First-principles data

* NaCl-type GdTe: DFT-r2SCAN formation energy -1.6 eV/atom
* Cr2SbAsO6 in #146: DFT-HSE06 formation energy -1.8 eV/atom
* CsNa2Lu3F12 in #143: DFT-PBE formation energy -3.5 eV/atom
* Li2ZrV2O5 in #12: DFT-r2SCAN formation energy -2.7 eV/atom
* Bi in #140: r2SCAN+rVV10 formation energy 0.1 eV/atom
* RuOsAs4 in #10: DFT-r2SCAN formation energy -0.4 eV/atom
* BeFeN2 in #33: DFT-r2SCAN formation energy -0.4 eV/atom
* LiGd4O2N3 in C2/m: DFT-r2SCAN formation energy -2.2 eV/atom
* LaZnBiSb in #129: DFT-r2SCAN formation energy -0.7 eV/atom
* LaNiMn2O6 in #71: DFT-r2SCAN formation energy -2.3 eV/atom
* NaLiGeO3 in Cc: DFT-r2SCAN formation energy -2.0 eV/atom
* K2Hf2O5 in Fddd: DFT-PBE formation energy -2.7 eV/atom